W3NbTe8 (Pm)
functional: PBE+D3(BJ)
W–neighbour distance averaged over the 8 closest atoms: 2.793 Å

Mo3WAl2 (P2/m)
functional: PBEsol
W–neighbour distance averaged over the 8 closest atoms: 2.715 Å
Al–neighbour distance averaged over the 8 closest atoms: 2.710 Å